Simulation summary

crystal & case & method & remark & φ(r = 0.45 Å) & φ(r = 0.5 Å) & φ(r = 0.6 Å) & φ(r = 0.7 Å) & φ(r = 0.8 Å) & φ(r = 0.9 Å) \\
\hline
Os + Tl system (two neutral atoms in free space) & screened-to-unscreened ratio of the internuclear potential, for the lowest state found & scalar-relativistic r2SCAN & not checked against measurements & 0.0409 & 0.0315 & 0.0196 & 0.0127 & 0.00849 & 0.00575 \\